Relaxed structures from a DFT study of these cases:
- N on O's site with added H near the interface of amorphous SiO2 on amorphous InGaZnO4
- N on O's site near the interface of amorphous SiO2 on amorphous InGaZnO4

They can include metastable forms and reference structures, such as a clean host or a free molecule. Learned potentials proposed many of the starting structures, and made any amorphous part.

A periodic cell (Ga20HIn20NO149Si35Zn20, charge +6), relaxed in r2SCAN:
246
Lattice="11 0 0 0 11 0 0 0 26.3236" pbc="T T T"
Si 9.332 9.919 0.053
Zn 8.736 1.879 0.172
O 7.676 9.931 0.225
O 6.706 1.77 0.268
Zn 0.618 5.668 0.348
O 4.505 10.218 0.353
O 9.912 0.393 0.463
Ga 6.187 0.03 0.6
O 1.922 2.331 0.575
O 4.647 3.614 0.556
O 1.66 7.345 0.575
O 1.793 10.213 0.632
In 5.469 5.714 0.939
O 6.843 7.287 1.057
O 10.036 8.845 1.059
O 9.713 5.645 1.206
In 0.765 0.837 1.46
Zn 2.991 3.614 1.725
O 9.207 2.845 1.817
Ga 0.915 8.676 1.787
In 8.781 7.36 1.91
O 1.165 4.655 2.045
O 6.055 10.97 2.419
Ga 10.586 3.757 2.544
Zn 4.424 9.628 2.455
O 4.237 5.5 2.591
O 2.544 8.611 2.824
Zn 7.844 2.278 2.96
O 0.524 10.367 2.967
O 10.882 7.483 3.095
O 3.45 0.11 3.298
O 0.548 2.171 3.251
O 6.188 2.929 3.479
O 3.503 2.975 3.53
Zn 3.605 7.122 3.512
Zn 0.835 5.886 3.569
O 8.13 8.477 3.609
Zn 7.326 10.213 3.653
Ga 5.279 4.509 3.767
O 6.841 5.627 3.839
In 4.961 1.314 3.975
O 5.058 8.36 4.009
Ga 2.1 10.11 4.011
O 8.483 0.812 4.079
O 10.206 4.498 4.242
In 10.531 0.677 4.513
Ga 2.07 2.385 4.468
Zn 6.698 7.429 4.656
O 2.287 6.253 4.814
In 9.874 8.212 4.803
In 8.312 4.892 5.072
O 6.136 10.921 5.142
O 1.701 0.742 5.256
O 4.71 4.88 5.513
O 10.798 9.883 5.506
O 2.56 9.153 5.586
Zn 4.959 9.409 5.693
O 1.619 3.644 5.775
O 8.606 6.852 5.825
O 4.637 2.042 6.078
Zn 10.729 3.518 6.102
Ga 2.93 4.939 6.145
Ga 1.868 7.561 6.134
In 7.689 0.994 6.176
O 7.31 3.24 6.155
O 9.859 1.73 6.317
O 0.095 7.392 6.436
Ga 5.443 3.604 6.658
O 6.072 7.961 6.7
O 8.263 9.908 6.774
O 9.387 4.636 7.062
In 2.045 10.605 7.077
Zn 10.029 10.114 7.246
O 2.915 6.541 7.322
Ga 9.789 6.467 7.408
O 4.273 10.166 7.396
Ga 4.666 0.953 7.579
O 3.561 3.993 7.72
Zn 4.737 7.095 7.735
Ga 7.384 8.664 7.819
O 6.46 1.153 7.983
Ga 7.976 3.746 7.958
O 6.22 4.41 8.194
O 0.335 10.952 8.244
O 2.902 1.2 8.261
Zn 10.353 1.627 8.32
Ga 2.341 2.904 8.582
O 8.447 7.276 8.552
O 2.122 8.887 8.559
O 0.535 3.17 8.729
O 0.051 6.036 8.791
O 8.62 2.299 8.882
In 1.862 6.901 9.331
Zn 4.648 4.4 9.396
O 7.383 9.666 9.431
O 5.018 7.796 9.509
In 4.01 9.578 9.516
Ga 6.748 0.412 9.674
Ga 10.728 4.474 9.815
O 8.809 4.731 9.903
O 4.94 0.393 10.033
Zn 0.979 9.806 9.957
O 3.494 5.814 10.215
Ga 8.268 6.47 10.222
O 3.208 3.121 10.26
O 10.452 10.728 10.667
O 5.974 3.405 10.752
In 8.174 2.874 10.905
In 8.843 9.528 10.947
O 2.62 10.307 10.974
O 1.341 8.053 11.071
O 7.7 0.849 11.209
In 3.304 1.254 11.152
O 0.749 5.081 11.229
O 6.601 6.298 11.168
Ga 4.73 6.901 11.226
O 9.277 7.434 11.398
O 10.115 2.823 11.46
Zn 2.702 4.502 11.545
Ga 10.733 1.114 11.864
N 5.638 3.375 11.993
O 1.425 1.758 12.122
H 6.752 5.935 12.056
O 4.589 8.588 12.148
In 0.258 6.874 12.394
O 6.621 3.295 12.727
In 2.56 9.068 12.749
O 7.777 9.35 12.655
Zn 0.288 3.889 12.849
O 4.324 5.865 12.754
O 3.684 0.982 13.159
Ga 6.04 9.002 13.192
O 9.885 0.132 13.255
Zn 7.862 0.443 13.26
O 2.257 4.453 13.44
O 10.217 5.461 13.584
O 2.138 7.133 13.573
Zn 8.639 7.816 13.556
O 10.455 8.493 13.573
O 6.045 10.793 13.636
Si 3.111 5.811 13.857
O 1.283 10.35 13.906
Si 10.704 9.986 14.136
In 1.826 1.512 14.192
O 10.91 2.546 14.21
O 6.659 7.574 14.18
Si 4.751 0.515 14.28
O 8.174 1.996 14.485
O 3.949 10.201 14.931
O 5.139 1.783 15.112
O 6.536 5.082 15.053
Si 9.599 2.49 15.154
Si 9.837 5.449 15.172
O 8.678 6.614 15.304
In 6.566 3.131 15.381
O 3.638 5.763 15.39
Si 7 6.548 15.422
O 9.185 4.015 15.596
O 10.133 10.059 15.639
O 2.375 1.898 16.042
O 0.132 5.727 16.059
O 9.96 1.566 16.41
Si 4.071 9.931 16.562
Si 9.609 0.036 16.829
O 6.584 7.163 16.835
O 4.705 3.858 16.898
Si 3.709 5.186 16.909
O 4.245 8.388 16.894
O 5.475 10.643 16.887
O 8.005 10.925 16.944
O 2.811 10.592 17.289
O 2.216 4.838 17.425
Si 2.563 1.202 17.47
O 6.445 2.018 17.527
Si 0.71 5.455 17.556
Si 6.655 0.361 17.689
Si 5.302 7.517 17.778
O 4.458 6.151 17.98
Si 5.069 2.793 18.086
O 10.333 10.708 18.213
O 3.877 1.759 18.262
O 10.704 4.449 18.328
O 0.759 6.901 18.268
O 1.321 1.445 18.431
O 5.888 8.289 19.083
Si 0.038 0.827 19.166
O 6.57 10.897 19.227
O 9.994 2.051 19.356
O 5.478 3.54 19.43
Si 10.401 3.584 19.671
Si 1.181 7.372 19.748
O 2.702 7.947 19.734
Si 5.885 9.648 20.023
O 0.218 8.529 20.338
O 4.322 9.911 20.336
O 0.465 0.159 20.55
O 9.16 4.205 20.526
O 3.213 4.425 20.483
O 0.76 3.53 20.55
O 1.134 6.094 20.735
Si 4.773 4.132 20.751
Si 3.356 8.779 20.965
Si 1.746 4.657 21.115
O 5.504 5.541 21.112
Si 0.66 9.76 21.307
O 6.586 9.532 21.474
O 2.189 9.524 21.784
O 4.135 7.73 21.94
O 4.922 3.075 21.962
Si 8.796 3.971 22.079
O 7.524 3.017 22.343
Si 5.048 6.475 22.347
O 10.796 9.823 22.648
O 6.025 0.843 22.742
O 1.847 4.613 22.732
O 10.143 3.413 22.796
O 8.486 5.394 22.814
O 8.848 8.059 22.771
Si 6.101 2.442 22.864
Si 6.697 10.38 22.874
O 6.38 7.028 23.09
O 8.293 10.625 23.097
Si 7.981 6.825 23.297
Si 9.408 9.487 23.321
O 4.296 5.493 23.416
Si 2.878 4.899 23.919
O 6.061 9.652 24.181
Si 10.539 3.324 24.349
O 5.806 2.885 24.415
O 0.671 2.188 24.606
O 2.965 3.489 24.744
O 2.334 6.095 24.902
O 8.051 6.843 24.941
O 9.697 9.412 24.913
O 2.876 8.894 25.049
O 2.901 0.725 25.076
O 9.087 3.024 25.074
O 10.87 4.757 25.097
Si 2.159 2.182 25.267
In 6.399 8.194 25.525
Si 2.841 7.409 25.726
In 8.787 5.053 25.762
Si 3.027 10.298 25.874
Si 5.928 3.126 25.993
O 4.425 7.157 26.133
O 6.887 4.427 26.32

A periodic cell (Ga20HIn20NO149Si35Zn20, charge +6), relaxed in r2SCAN:
246
Lattice="11 0 0 0 11 0 0 0 26.3236" pbc="T T T"
Si 9.4 9.983 0.02
Zn 8.781 1.949 0.223
O 7.736 9.988 0.168
O 6.756 1.826 0.279
Zn 0.645 5.723 0.366
O 4.567 10.271 0.366
O 9.959 0.454 0.474
Ga 6.255 0.085 0.61
O 1.963 2.38 0.608
O 4.691 3.664 0.577
O 1.707 7.386 0.56
O 1.843 10.268 0.652
In 5.522 5.764 0.945
O 10.095 8.901 1.023
O 6.888 7.349 1.073
O 9.749 5.731 1.185
In 0.806 0.883 1.491
Zn 3.038 3.678 1.742
Ga 0.971 8.717 1.778
O 9.273 2.91 1.856
In 8.836 7.438 1.912
O 1.214 4.723 2.057
O 6.134 0.014 2.425
Zn 4.5 9.672 2.452
Ga 10.668 3.798 2.581
O 4.316 5.554 2.607
O 2.61 8.661 2.8
Zn 7.932 2.35 3.028
O 0.563 10.407 3.003
O 10.933 7.554 3.084
O 3.522 0.16 3.282
O 0.611 2.224 3.276
O 3.563 3.027 3.527
O 6.251 2.993 3.458
Zn 3.665 7.174 3.513
Zn 0.881 5.958 3.601
O 8.202 8.559 3.612
Zn 7.387 10.29 3.697
Ga 5.366 4.575 3.787
O 6.929 5.692 3.841
In 5.026 1.38 3.953
O 5.122 8.419 4.005
Ga 2.176 10.157 3.989
O 8.545 0.871 4.132
O 10.281 4.585 4.255
Ga 2.146 2.441 4.484
In 10.597 0.73 4.558
Zn 6.762 7.495 4.644
O 2.377 6.296 4.796
In 9.944 8.303 4.805
In 8.39 4.992 5.103
O 1.766 0.79 5.241
O 6.179 10.993 5.166
O 4.801 4.948 5.529
O 2.594 9.201 5.562
O 10.839 9.954 5.623
Zn 4.984 9.467 5.68
O 1.717 3.698 5.794
O 8.622 6.977 5.855
O 4.697 2.136 6.032
Zn 10.823 3.62 6.103
Ga 1.926 7.603 6.119
In 7.717 1.094 6.231
O 7.385 3.308 6.158
Ga 3.022 4.991 6.159
O 9.944 1.837 6.309
O 0.155 7.329 6.298
Ga 5.502 3.673 6.705
O 6.102 8.005 6.696
O 8.283 10.027 6.837
O 9.476 4.744 7.061
In 1.999 10.655 7.055
O 2.968 6.583 7.298
Zn 10.027 10.27 7.34
Ga 9.864 6.585 7.423
O 4.267 10.218 7.362
Ga 4.657 1.011 7.485
Zn 4.793 7.155 7.731
O 3.701 4.07 7.77
Ga 7.439 8.688 7.774
O 6.412 1.194 8.028
Ga 8.08 3.828 7.965
O 2.923 1.266 8.194
O 6.327 4.454 8.205
O 0.356 0.09 8.319
Zn 10.443 1.781 8.299
O 2.008 8.957 8.477
Ga 2.451 2.988 8.605
O 8.535 7.375 8.597
O 0.624 3.311 8.682
O 8.656 2.298 8.807
O 0.175 6.212 8.771
In 2.079 6.974 9.331
O 7.181 9.594 9.417
Zn 4.867 4.574 9.519
O 4.481 7.76 9.515
In 3.918 9.68 9.454
Ga 6.649 0.379 9.694
Ga 10.782 4.657 9.678
O 8.856 4.717 9.794
Zn 0.89 9.75 9.927
O 4.878 0.369 10.153
Ga 8.028 6.363 10.176
O 3.193 3.061 10.315
O 3.438 5.685 10.33
O 6.325 6.081 10.671
O 10.318 10.515 10.695
In 8.156 2.854 10.821
O 5.978 3.313 10.831
In 8.702 9.303 10.838
O 2.517 10.267 10.969
O 1.273 7.982 11.065
O 7.655 0.831 11.171
In 3.192 1.215 11.17
O 0.636 4.972 11.261
Ga 4.739 6.809 11.294
O 9.082 7.256 11.428
O 9.956 2.638 11.647
Zn 2.617 4.416 11.567
Ga 10.602 0.938 11.839
O 1.291 1.609 12.139
N 5.65 3.333 12.075
O 4.551 8.541 12.191
In 0.173 6.768 12.372
O 7.68 9.318 12.597
In 2.476 8.939 12.675
O 6.634 3.274 12.809
Zn 0.183 3.753 12.822
O 4.3 5.866 12.861
Zn 7.837 0.371 13.149
O 3.596 0.927 13.187
Ga 5.985 8.967 13.226
O 9.839 0.047 13.332
O 2.208 4.385 13.45
Zn 8.514 7.664 13.431
O 10.16 5.347 13.603
O 2.029 7.054 13.575
O 10.33 8.373 13.556
O 6.018 10.783 13.732
Si 3.037 5.756 13.873
O 1.21 10.192 13.944
In 1.671 1.329 14.194
Si 10.617 9.84 14.156
Si 4.654 0.411 14.264
O 10.91 2.506 14.333
O 6.641 7.582 14.253
O 8.119 1.864 14.522
O 3.874 10.14 14.961
O 5.017 1.812 15.081
Si 9.549 2.379 15.182
O 6.385 5.089 15.211
Si 9.773 5.348 15.179
In 6.665 3.148 15.346
O 8.627 6.511 15.324
O 3.516 5.726 15.43
H 4.14 2.125 15.491
Si 6.967 6.539 15.482
O 9.068 3.908 15.596
O 10.082 9.924 15.678
O 2.633 1.772 15.936
O 0.062 5.592 16.086
O 9.894 1.452 16.436
Si 4.032 9.871 16.587
O 5.416 10.66 16.836
O 4.611 3.785 16.901
Si 3.654 5.152 16.932
O 6.596 7.184 16.901
O 4.231 8.345 16.939
Si 9.559 10.915 16.851
O 7.956 10.819 16.992
O 2.781 10.538 17.334
Si 2.587 1.156 17.449
O 6.407 1.985 17.474
O 2.176 4.788 17.486
Si 0.66 5.389 17.583
Si 6.606 0.321 17.681
Si 5.292 7.476 17.825
O 4.46 6.094 17.986
Si 5.053 2.765 18.098
O 1.233 1.48 18.203
O 10.311 10.64 18.233
O 3.863 1.715 18.291
O 0.704 6.855 18.262
O 10.676 4.379 18.372
Si 0.075 0.788 19.1
O 5.837 8.267 19.136
O 6.46 10.893 19.218
O 10.029 1.978 19.423
O 5.493 3.504 19.428
Si 10.414 3.522 19.727
Si 1.142 7.335 19.738
O 2.666 7.912 19.728
Si 5.82 9.642 20.052
O 0.183 8.496 20.33
O 0.722 0.104 20.387
O 4.257 9.887 20.371
O 3.229 4.41 20.46
O 0.791 3.484 20.581
O 9.17 4.151 20.565
Si 4.786 4.121 20.745
O 1.113 6.051 20.719
Si 3.318 8.719 20.981
Si 1.768 4.636 21.116
O 5.527 5.525 21.082
Si 0.671 9.748 21.252
O 6.559 9.566 21.48
O 2.142 9.404 21.839
O 4.136 7.679 21.923
O 4.935 3.081 21.966
Si 8.818 3.977 22.128
Si 5.096 6.461 22.327
O 7.534 3.043 22.405
O 10.711 9.998 22.499
O 1.911 4.63 22.727
O 6.002 0.865 22.763
O 10.173 3.425 22.832
O 8.545 5.426 22.83
O 8.908 8.1 22.773
Si 6.101 2.461 22.894
Si 6.657 10.395 22.893
O 6.437 7.055 23.002
O 8.244 10.643 23.142
Si 8.022 6.867 23.28
Si 9.418 9.558 23.296
O 4.373 5.483 23.42
Si 2.931 4.939 23.921
O 6.004 9.645 24.171
O 5.797 2.904 24.438
Si 10.583 3.368 24.384
O 0.714 2.231 24.64
O 2.993 3.55 24.779
O 2.391 6.173 24.85
O 8.053 6.901 24.925
O 9.804 9.514 24.871
O 2.954 0.784 25.104
O 9.133 3.083 25.116
O 10.921 4.813 25.101
O 2.927 8.957 25.064
Si 2.201 2.235 25.302
In 6.427 8.25 25.55
Si 2.889 7.46 25.715
In 8.824 5.123 25.758
Si 3.082 10.355 25.897
Si 5.962 3.172 26.008
O 4.469 7.198 26.134
O 6.921 4.483 26.298

A periodic cell (Ga20HIn20NO149Si35Zn20, charge +6), relaxed in r2SCAN:
246
Lattice="11 0 0 0 11 0 0 0 26.3236" pbc="T T T"
Si 9.35 9.966 0.055
Zn 8.759 1.935 0.208
O 7.692 9.982 0.228
O 6.735 1.823 0.301
Zn 0.626 5.714 0.35
O 4.543 10.26 0.358
O 9.934 0.439 0.464
Ga 6.218 0.086 0.625
O 1.947 2.373 0.597
O 4.668 3.657 0.576
O 1.679 7.383 0.556
O 1.821 10.259 0.642
In 5.494 5.755 0.938
O 6.859 7.337 1.085
O 10.061 8.898 1.061
O 9.726 5.713 1.178
In 0.784 0.877 1.471
Zn 3.015 3.666 1.737
O 9.25 2.898 1.844
Ga 0.944 8.711 1.776
In 8.807 7.413 1.917
O 1.193 4.716 2.051
O 6.09 0.018 2.44
Zn 4.464 9.67 2.452
Ga 10.637 3.799 2.566
O 4.291 5.552 2.609
O 2.582 8.655 2.801
Zn 7.896 2.352 3.004
O 0.542 10.405 2.987
O 10.915 7.534 3.087
O 3.49 0.159 3.286
O 0.585 2.219 3.261
O 3.537 3.027 3.531
O 6.227 2.993 3.481
Zn 3.638 7.17 3.514
Zn 0.871 5.945 3.593
O 8.179 8.553 3.612
Zn 7.364 10.287 3.689
Ga 5.341 4.578 3.789
O 6.905 5.688 3.847
In 4.998 1.376 3.959
O 5.096 8.414 4
Ga 2.144 10.151 3.989
O 8.515 0.875 4.114
O 10.256 4.568 4.252
In 10.566 0.723 4.533
Ga 2.112 2.429 4.47
Zn 6.745 7.495 4.633
O 2.347 6.291 4.813
In 9.929 8.285 4.8
In 8.371 4.988 5.104
O 1.736 0.784 5.236
O 6.163 10.998 5.168
O 4.767 4.953 5.537
O 2.577 9.191 5.559
O 10.821 9.948 5.585
Zn 4.984 9.46 5.672
O 1.682 3.676 5.796
O 8.629 6.959 5.851
O 4.674 2.14 6.045
Zn 10.784 3.595 6.098
Ga 1.919 7.6 6.147
In 7.711 1.094 6.222
O 7.358 3.329 6.18
Ga 2.981 4.974 6.151
O 9.91 1.815 6.299
O 0.146 7.366 6.338
Ga 5.489 3.676 6.697
O 6.116 7.993 6.67
O 8.272 10.012 6.827
In 1.996 10.642 7.042
O 9.461 4.733 7.071
O 2.965 6.56 7.315
O 4.266 10.207 7.344
Zn 10.025 10.23 7.31
Ga 9.87 6.566 7.428
Ga 4.658 0.997 7.487
Zn 4.83 7.057 7.658
O 3.634 4.057 7.771
Ga 7.445 8.666 7.772
O 6.417 1.185 8.008
Ga 8.037 3.866 7.988
O 2.913 1.236 8.188
O 6.261 4.502 8.214
O 0.348 0.06 8.29
Zn 10.393 1.735 8.295
O 2.035 8.924 8.476
Ga 2.389 2.939 8.565
O 8.536 7.344 8.583
O 0.58 3.262 8.682
O 8.623 2.314 8.789
O 0.2 6.164 8.77
In 2.091 6.941 9.349
O 4.59 7.73 9.444
In 3.942 9.643 9.42
O 7.203 9.574 9.416
Zn 4.727 4.446 9.5
Ga 6.667 0.36 9.667
Ga 10.764 4.617 9.681
O 8.848 4.721 9.806
Zn 0.923 9.74 9.922
O 4.888 0.364 10.089
Ga 8.107 6.405 10.216
O 3.186 3.07 10.268
O 3.502 5.717 10.478
O 5.973 3.283 10.733
O 10.376 10.542 10.681
In 8.162 2.813 10.812
O 6.476 6.135 10.905
In 8.72 9.395 10.877
O 2.567 10.26 10.944
O 7.699 0.77 11.142
O 1.331 7.986 11.061
In 3.238 1.21 11.163
Ga 4.852 6.878 11.19
O 0.641 4.976 11.254
O 9.188 7.326 11.412
O 10.005 2.64 11.545
Zn 2.546 4.357 11.553
Ga 10.663 0.952 11.844
N 5.687 3.362 11.986
O 1.341 1.649 12.113
O 4.576 8.486 12.17
In 0.191 6.807 12.352
O 7.716 9.286 12.633
O 6.687 3.279 12.691
In 2.525 8.983 12.682
Zn 0.107 3.77 12.792
O 4.455 5.873 13.083
Zn 7.85 0.39 13.203
O 3.634 1 13.168
Ga 5.99 8.998 13.227
O 9.86 0.038 13.296
O 2.273 4.385 13.443
O 2.121 7.037 13.511
Zn 8.558 7.7 13.469
O 10.191 5.387 13.595
H 5.237 5.597 13.616
O 10.394 8.379 13.596
O 6.004 10.811 13.57
O 1.256 10.228 13.889
Si 3.012 5.739 13.969
Si 10.674 9.87 14.148
In 1.753 1.413 14.187
Si 4.73 0.534 14.262
O 10.905 2.528 14.266
O 6.606 7.629 14.295
O 8.162 1.914 14.479
O 6.393 5.098 14.948
O 3.958 10.196 14.911
O 5.145 1.809 15.077
Si 9.572 2.417 15.164
Si 9.791 5.373 15.172
In 6.606 3.127 15.337
O 8.62 6.524 15.291
Si 6.958 6.52 15.444
O 3.475 5.732 15.508
O 9.092 3.945 15.59
O 10.154 9.978 15.67
O 2.381 1.799 16.016
O 0.078 5.637 16.078
O 9.949 1.502 16.42
Si 4.092 9.895 16.533
O 4.312 8.348 16.83
Si 9.61 10.968 16.839
O 4.658 3.862 16.948
O 6.57 6.989 16.917
O 5.481 10.636 16.851
O 8.005 10.87 16.944
Si 3.624 5.15 17.02
O 2.828 10.517 17.291
Si 2.565 1.129 17.456
O 6.446 2.006 17.488
O 2.139 4.782 17.54
Si 0.634 5.417 17.595
Si 6.655 0.346 17.664
Si 5.284 7.469 17.802
Si 5.061 2.75 18.078
O 4.367 6.157 18.055
O 3.881 1.699 18.235
O 10.322 10.663 18.235
O 0.682 6.886 18.264
O 1.318 1.39 18.409
O 10.614 4.428 18.36
O 5.872 8.283 19.078
Si 0.039 0.791 19.167
O 6.549 10.897 19.204
O 9.995 2.012 19.375
O 5.479 3.449 19.445
Si 10.367 3.549 19.704
Si 1.15 7.366 19.731
O 2.657 7.975 19.677
Si 5.868 9.652 20.007
O 4.304 9.91 20.312
O 0.189 8.502 20.364
O 0.485 0.133 20.549
O 3.208 4.357 20.466
O 0.741 3.52 20.56
O 9.13 4.165 20.564
Si 4.768 4.078 20.746
O 1.163 6.078 20.705
Si 3.34 8.766 20.922
Si 1.752 4.636 21.103
O 5.495 5.496 21.065
Si 0.659 9.738 21.317
O 6.576 9.547 21.453
O 2.189 9.486 21.783
O 4.13 7.693 21.858
O 4.915 3.06 21.988
Si 8.795 3.961 22.125
Si 5.059 6.459 22.285
O 7.519 3.019 22.403
O 1.866 4.623 22.721
O 10.808 9.833 22.664
O 6.022 0.839 22.761
O 10.154 3.406 22.82
O 8.876 8.057 22.774
Si 6.092 2.435 22.896
O 8.515 5.391 22.865
Si 6.697 10.375 22.861
O 6.402 7.034 22.973
O 8.294 10.621 23.077
Si 7.974 6.838 23.278
Si 9.414 9.493 23.323
O 4.322 5.503 23.391
Si 2.896 4.936 23.904
O 6.064 9.631 24.156
O 5.787 2.875 24.445
Si 10.562 3.353 24.371
O 0.695 2.22 24.635
O 2.975 3.545 24.763
O 2.361 6.157 24.859
O 7.993 6.875 24.925
O 9.692 9.438 24.918
O 2.936 0.776 25.095
O 9.111 3.067 25.104
O 10.896 4.798 25.093
O 2.908 8.946 25.055
Si 2.185 2.229 25.288
In 6.409 8.248 25.561
In 8.8 5.109 25.739
Si 2.864 7.452 25.711
Si 3.058 10.346 25.886
Si 5.942 3.162 26.011
O 4.443 7.193 26.134
O 6.901 4.47 26.305

A periodic cell (Ga20In20NO149Si35Zn20, charge +5), relaxed in HSE06:
245
Lattice="11 0 0 0 11 0 0 0 26.3236" pbc="T T T"
Si 9.338 9.989 0.061
Zn 8.762 1.975 0.213
O 7.685 10.01 0.23
O 6.723 1.838 0.291
O 4.543 10.295 0.323
O 9.933 0.462 0.447
Zn 0.569 5.743 0.364
O 4.651 3.665 0.546
O 1.667 7.399 0.548
Ga 6.205 0.106 0.635
O 1.924 2.36 0.579
O 1.84 10.263 0.638
In 5.463 5.764 0.912
O 9.672 5.814 1.099
O 6.822 7.353 1.051
O 10.045 8.939 1.083
In 0.787 0.85 1.456
Zn 3.015 3.618 1.738
Ga 0.957 8.708 1.807
O 9.238 2.929 1.859
In 8.761 7.46 1.883
O 1.153 4.693 2.037
O 6.087 10.994 2.442
Zn 4.487 9.659 2.516
Ga 10.667 3.723 2.614
O 4.325 5.546 2.612
O 2.604 8.646 2.818
Zn 7.898 2.334 3.026
O 0.583 10.398 2.971
O 10.935 7.521 3.079
O 0.599 2.167 3.264
O 3.53 0.117 3.391
O 3.518 2.965 3.519
O 6.212 2.969 3.461
Zn 0.865 5.913 3.591
Zn 3.654 7.156 3.554
O 8.171 8.526 3.605
Zn 7.386 10.28 3.688
Ga 5.38 4.574 3.783
O 6.933 5.658 3.873
In 5.013 1.367 4.018
Ga 2.142 10.13 4.027
O 8.541 0.865 4.111
O 5.11 8.388 4.055
O 10.267 4.531 4.261
In 10.574 0.706 4.545
Ga 2.122 2.397 4.503
Zn 6.762 7.46 4.699
O 2.335 6.276 4.818
In 9.916 8.222 4.778
In 8.39 4.932 5.111
O 6.209 10.988 5.168
O 1.719 0.764 5.274
O 4.773 4.894 5.517
O 10.773 9.905 5.496
O 2.532 9.183 5.602
Zn 5.038 9.474 5.719
O 1.699 3.684 5.777
O 8.632 6.906 5.823
O 4.702 2.086 6.093
Ga 1.892 7.576 6.14
In 7.741 1.045 6.25
O 7.388 3.267 6.153
Zn 10.821 3.563 6.165
Ga 3.009 4.967 6.179
O 9.936 1.777 6.32
O 0.116 7.396 6.386
Ga 5.506 3.64 6.692
O 6.117 8.012 6.724
O 8.291 9.99 6.857
O 9.457 4.7 7.059
In 2.075 10.649 7.098
O 2.956 6.576 7.307
Zn 10.08 10.152 7.257
Ga 9.828 6.537 7.434
O 4.264 10.222 7.38
Ga 4.686 1 7.599
O 3.677 4.053 7.767
Zn 4.761 7.176 7.757
Ga 7.433 8.69 7.842
O 6.469 1.161 8.031
Ga 8.075 3.786 7.982
O 2.93 1.27 8.239
O 6.325 4.414 8.185
Zn 10.451 1.692 8.334
O 0.375 10.996 8.268
O 8.5 7.314 8.576
O 2.1 8.918 8.553
Ga 2.455 2.986 8.652
O 0.624 3.257 8.697
O 8.68 2.284 8.835
O 0.143 6.12 8.759
In 1.957 6.943 9.35
Zn 4.874 4.55 9.507
O 4.869 7.855 9.522
In 3.972 9.633 9.514
O 7.328 9.639 9.461
Ga 6.717 0.388 9.72
Ga 10.78 4.578 9.738
O 8.865 4.706 9.815
Zn 0.961 9.789 9.976
O 4.907 0.404 10.055
O 3.49 5.807 10.215
Ga 8.059 6.369 10.204
O 3.241 3.105 10.34
O 10.38 10.598 10.687
O 6.021 3.266 10.779
O 6.391 6.012 10.763
In 8.216 2.854 10.859
In 8.792 9.374 10.934
O 2.608 10.28 11
O 1.288 8.016 11.084
O 7.689 0.852 11.209
In 3.275 1.241 11.206
O 0.723 5.044 11.232
Ga 4.812 6.833 11.253
O 9.133 7.297 11.405
O 10.092 2.704 11.515
Zn 2.743 4.528 11.579
Ga 10.674 0.995 11.879
N 5.732 3.359 12.012
O 1.375 1.61 12.149
O 4.567 8.503 12.211
In 0.202 6.803 12.387
O 7.704 9.292 12.628
O 6.722 3.347 12.719
In 2.52 8.963 12.714
Zn 0.273 3.798 12.827
O 4.205 5.806 12.752
Zn 7.831 0.382 13.219
O 3.662 0.985 13.201
Ga 5.996 8.962 13.249
O 9.851 0.04 13.292
O 2.178 4.411 13.461
Zn 8.537 7.665 13.452
O 10.2 5.379 13.584
O 2.05 7.085 13.591
O 10.354 8.399 13.556
O 6.012 10.756 13.673
Si 3.023 5.764 13.876
O 1.236 10.213 13.909
Si 10.652 9.868 14.144
In 1.763 1.366 14.21
O 10.909 2.472 14.231
O 6.623 7.54 14.237
Si 4.731 0.505 14.309
O 8.17 1.929 14.483
O 3.912 10.212 14.966
O 5.151 1.778 15.117
Si 9.592 2.417 15.149
O 6.46 5.055 15.213
Si 9.81 5.379 15.159
In 6.599 3.103 15.308
O 8.647 6.53 15.282
O 3.555 5.738 15.408
Si 6.988 6.517 15.465
O 9.17 3.941 15.591
O 10.121 9.967 15.664
O 2.325 1.762 16.054
O 0.082 5.692 16.068
O 9.947 1.49 16.404
Si 4.058 9.898 16.576
Si 9.582 10.968 16.822
O 4.59 3.819 16.925
Si 3.661 5.175 16.924
O 6.629 7.165 16.883
O 4.275 8.355 16.871
O 5.45 10.625 16.899
O 7.977 10.888 16.928
O 2.797 10.504 17.344
Si 2.534 1.113 17.493
O 6.412 1.996 17.512
O 2.167 4.887 17.478
Si 0.652 5.467 17.567
Si 6.637 0.35 17.674
Si 5.316 7.494 17.778
O 4.462 6.135 17.966
Si 5.02 2.745 18.061
O 10.278 10.672 18.229
O 3.851 1.689 18.259
O 10.663 4.452 18.347
O 0.654 6.921 18.268
O 1.304 1.359 18.47
O 5.868 8.274 19.095
Si 10.983 0.794 19.172
O 6.573 10.883 19.21
O 9.97 2.044 19.341
O 5.441 3.455 19.424
Si 10.363 3.573 19.673
Si 1.136 7.379 19.73
O 2.635 7.997 19.671
Si 5.876 9.647 20.003
O 4.314 9.915 20.306
O 0.176 8.501 20.385
O 9.122 4.186 20.532
O 3.172 4.319 20.472
O 0.353 0.137 20.578
O 0.707 3.527 20.57
Si 4.737 4.07 20.726
O 1.166 6.083 20.688
Si 3.323 8.794 20.903
O 5.428 5.505 21.029
Si 1.727 4.637 21.099
Si 0.63 9.749 21.323
O 6.58 9.56 21.451
O 2.179 9.554 21.738
O 4.078 7.708 21.851
O 4.921 3.062 21.972
Si 8.783 3.986 22.091
Si 5.013 6.469 22.248
O 7.516 3.038 22.377
O 1.838 4.645 22.715
O 10.826 9.792 22.703
O 6.045 0.853 22.765
O 10.129 3.439 22.809
O 8.489 5.417 22.812
O 8.854 8.067 22.772
Si 6.097 2.449 22.882
O 6.371 7.045 22.89
Si 6.714 10.388 22.85
O 8.312 10.629 23.061
Si 7.929 6.851 23.232
Si 9.411 9.488 23.332
O 4.291 5.517 23.366
Si 2.869 4.955 23.893
O 6.09 9.63 24.136
O 5.796 2.893 24.43
Si 10.538 3.392 24.358
O 0.667 2.256 24.621
O 2.945 3.561 24.75
O 2.346 6.18 24.843
O 7.91 6.867 24.875
O 9.662 9.433 24.93
O 2.901 8.961 25.046
O 2.9 0.787 25.07
O 9.095 3.103 25.099
O 10.864 4.833 25.075
Si 2.156 2.241 25.27
In 6.383 8.266 25.55
In 8.765 5.144 25.706
Si 2.843 7.468 25.701
Si 3.058 10.363 25.871
Si 5.934 3.174 25.998
O 4.42 7.2 26.118
O 6.88 4.486 26.3
